Computed values

| Crystal | Symmetry | System | Theory | Remark | Result |
|---|---|---|---|---|---|
| W4ZnGeC2 | P-6m2 | - | HSEsol | - | electronic DOS in a window of about ±0.2 eV centered on the Fermi energy 0.328 states/eV per atom |
| BaHgIn$_3$ | I$\bar{4}$m2 | - | DFT-PBEsol | - | electronic DOS in a window of about ±0.2 eV centered on the Fermi energy 0.381 states/eV per atom; Hill shear modulus 13.20 GPa; E$_{VRH}$ 35.82 GPa; elastic constant C$_{11}$ 57.39 GPa; elastic constant C$_{12}$ 25.06 GPa; elastic constant C$_{13}$ 37.86 GPa |
| Ag2ZnPbTe4 | I-42m | at 3 GPa | r2SCAN+SOC | - | electronic DOS in a window of about ±0.2 eV centered on the Fermi energy 0.213 states/eV per atom |
| NiAu$_2$CuSn$_2$ | Immm | under an applied pressure of 16 GPa | TPSS | - | electronic DOS in a window of about ±0.2 eV centered on the Fermi energy 0.369 states/eV per atom |
| BaSrIrGa | R3m | - | DFT (LDA) | - | electronic DOS in a window of about ±0.2 eV centered on the Fermi energy 0.782 states/eV per atom; Fermi-surface average of v$_F$ 2.609 10⁵ m/s |
| Fe2RuIn3 | P4/mmm | - | DFT-HSE06 | - | electronic DOS in a window of about ±0.2 eV centered on the Fermi energy 0.298 states/eV per atom; spin polarization near the Fermi level -33.27 %; largest local magnetic moment (spin contribution) 3.039 Bohr magnetons |
| Nb$_2$MoAu | Fm$\bar{3}$m | - | DFT-PBEsol | doubtful: the average over energy may be far from the value at the Fermi level itself, and can even change the other way | electronic DOS in a window of about ±0.2 eV centered on the Fermi energy 0.974 states/eV per atom |
| Hf$_2$TiTe$_6$ | P$\bar{3}$m1 | +2% (0001) biaxial strain, out-of-plane dimension fixed | r2SCAN-L | - | electronic DOS in a window of about ±0.2 eV centered on the Fermi energy 0.282 states/eV per atom |